DFT results

AlMgO4V [Cmcm] was studied in r²SCAN, where its G-modulus equals 68 GPa and its Young's modulus E equals 181 GPa.